crystal	symmetry	functional	average Bader volume per W atom [Å3]	average Bader volume per Mo atom [Å3]
WMo₅	C2/m, No. 12	r2SCAN meta-GGA	16.8	15.5